Calculated properties

Task: estimate the PBEsol result for trigonal Zr₃TaC₂ in P3̄m1.
Answer: DOS within ~0.4 eV of E_F 0.772 states/eV per atom, VRH shear modulus G 49.93 GPa, E_VRH 134.4 GPa, C11 329.1 GPa, C12 64.92 GPa and C13 67.67 GPa

Task: estimate the LDA result for Ti replacing Sc in tetragonal Y₄ScAs₅ in I4/m (1 in 4).
Answer: DOS within ~0.4 eV of E_F 0.186 states/eV per atom

Task: estimate the HISS result for monoclinic SnPt₇Al₄ in Cm (middle pair).
Answer: DOS within ~0.4 eV of E_F 0.234 states/eV per atom

Task: estimate the SOGGA result for Sn substituting for Te in PtTe2 in P-3m1 (5.56% Sn).
Answer: DOS within ~0.4 eV of E_F 0.340 states/eV per atom

Q: What does LDA give for orthorhombic RhNi₃Si₂ in Pmc2₁?
A: The DOS within ~0.4 eV of E_F is 0.321 states/eV per atom.

Q: What does optB88-vdW give for orthorhombic Mg₃RhAg in Cmcm?
A: The DOS within ~0.4 eV of E_F is 0.391 states/eV per atom.

Task: estimate the PBEsol result for Ga12TeSe5S4 in P2/m.
Answer: DOS within ~0.4 eV of E_F 0.323 states/eV per atom and mixing energy relative to Ga₆Se₃S₂ and Ga₆Te₃S₂ in the R3̄m structure 3.366 meV/atom

Q: What does LDA give for triclinic ordered Sn₀.₄Si₀.₂Ge₀.₄ in P1 (remark: doubtful: the average over energy may be far from the value at the Fermi level itself, and can even change the other way)?
A: The DOS within ~0.4 eV of E_F is 0.069 states/eV per atom.

Task: estimate the HISS result for a neutral Ca vacancy (3-fold site) in monoclinic Ca₃Ir₂B in C2/c (24-atom cell).
Answer: DOS within ~0.4 eV of E_F 0.321 states/eV per atom

Q: What does HSE06 give for a neutral In vacancy (next to 2 In, 6 Ni and 1 Sn) in orthorhombic Ni₂InSn in Pmm2 (24-atom cell)?
A: The DOS within ~0.4 eV of E_F is 0.406 states/eV per atom.

Q: What does SCAN+rVV10 give for a neutral Sn-on-Mn antisite in rhombohedral Mn₂Pd₄InSn in R3̄m (32-atom cell)?
A: The DOS within ~0.4 eV of E_F is 0.359 states/eV per atom, the spin polarisation near the Fermi level is -18.02 %, the total magnetization of the cell is 30.03 μB and the maximum spin magnetic moment on a single atom is 4.132 μB.

Task: estimate the HSE06 result for Sb replacing Al in L12 Ni₃Al (1 in 8).
Answer: DOS within ~0.4 eV of E_F 0.223 states/eV per atom, spin polarisation near the Fermi level 15.08 % and maximum spin magnetic moment on a single atom 0.583 μB

Q: What does HISS give for Fe replacing Pt in hexagonal ZrPtSi in P6₃mc (1 in 12)?
A: The DOS within ~0.4 eV of E_F is 0.175 states/eV per atom.

Q: What does r2SCAN give for Si replacing C (next to 6 Nb) in trigonal TaNb₂MoC₂ in P3m1 (1 in 8)?
A: The DOS within ~0.4 eV of E_F is 0.392 states/eV per atom.

Q: What does HSE06 give for monoclinic MoAl₄ in Cm?
A: The DOS within ~0.4 eV of E_F is 0.261 states/eV per atom.

Task: estimate the r2SCAN+rVV10 result for cubic MgVRuCo in F4̄3m (remark: doubtful: the average over energy may be far from the value at the Fermi level itself, and can even change the other way).
Answer: DOS within ~0.4 eV of E_F 0.430 states/eV per atom

Q: What does r2SCAN+SOC give for trigonal Pt₂In₃ in P3̄m1?
A: The DOS within ~0.4 eV of E_F is 0.218 states/eV per atom.

Q: What does rVV10 give for monoclinic Nb₂W₂S₅Te₃ in Pm?
A: The DOS within ~0.4 eV of E_F is 0.453 states/eV per atom.

Task: estimate the HSE06 result for a neutral Ge-on-Ti antisite (10-fold site) in Ti4ZnGe7 in I-4m2 (48-atom cell).
Answer: DOS within ~0.4 eV of E_F 0.333 states/eV per atom

Task: estimate the HSE06 result for Mg replacing Si in tetragonal Pt₂Si (1 in 8) (remark: doubtful).
Answer: DOS within ~0.4 eV of E_F 0.231 states/eV per atom

Q: What does HSE06 give for VSiC2 in P3m1?
A: The DOS within ~0.4 eV of E_F is 0.213 states/eV per atom.

Task: estimate the rev-vdW-DF2 result for a neutral Ru vacancy (next to 6 Ru and 8 Ti) in Ti5Ru8Al3 in P2/m (32-atom cell).
Answer: DOS within ~0.4 eV of E_F 0.510 states/eV per atom

Task: estimate the SG4 result for orthorhombic YRhGa in Pnma.
Answer: DOS within ~0.4 eV of E_F 0.613 states/eV per atom

Q: What does MVS give for tetragonal Pt₂CuAl in P4/mmm?
A: The DOS within ~0.4 eV of E_F is 0.203 states/eV per atom.

Task: estimate the PBEsol result for Sb substituting for Ge (site 5 of 6) in Ge6C in C2/m (1 in 24).
Answer: DOS within ~0.4 eV of E_F 0.110 states/eV per atom

Q: What does HSE06 give for Ga substituting for Si (next to 6 Co, 1 Mo and 6 Si) in MoCo3Si4 in R3 (1 in 16)?
A: The DOS within ~0.4 eV of E_F is 0.374 states/eV per atom.

Q: What does SOGGA give for tetragonal U₂W in I4/mmm?
A: The DOS within ~0.4 eV of E_F is 2.107 states/eV per atom.

Task: estimate the r2SCAN+SOC result for Sc2Rh5B2Ge in P4/mbm.
Answer: DOS within ~0.4 eV of E_F 0.248 states/eV per atom

Q: What does BEEF-vdW give for a neutral Ge-on-Al antisite in cubic Co₂AlGe in Fm3̄m (32-atom cell)?
A: The DOS within ~0.4 eV of E_F is 0.435 states/eV per atom, the spin polarisation near the Fermi level is 16.94 %, the total magnetization of the cell is 10.53 μB and the maximum spin magnetic moment on a single atom is 0.700 μB.

Task: estimate the PBEsol result for a neutral Co vacancy in cubic CoHfF₆ in Fm3̄m (32-atom cell).
Answer: DOS within ~0.4 eV of E_F 0.391 states/eV per atom, spin polarisation near the Fermi level -89.60 %, total magnetization of the cell 11 μB and maximum spin magnetic moment on a single atom 2.972 μB

Task: estimate the HSE06 result for TiAl3-type VPd₃.
Answer: DOS within ~0.4 eV of E_F 0.404 states/eV per atom, spin polarisation near the Fermi level 13.04 % and maximum spin magnetic moment on a single atom 1.301 μB

Q: What does r2SCAN+SOC give for a neutral Te vacancy (site 4 of 7) in HfZr3SeTe7 in Pm (24-atom cell)?
A: The DOS within ~0.4 eV of E_F is 0.407 states/eV per atom.